{"formula": "Zr₂Ta₂WC₅", "sg": "C2/m", "case": "neutral Zr vacancy, 30-atom host supercell, chemical potentials taken from the elemental phases", "xc": "vdW-DF3-opt1", "remark": "doubtful: it includes the strain energy of another functional's geometry", "defect formation energy [eV]": 5.89}
{"formula": "MgPt₂Zn₂Ga₂(112̄0)", "sg": "R3̄m", "case": "film thickness 6.5 Å", "xc": "PBEsol", "computed band gap [eV]": 0.00}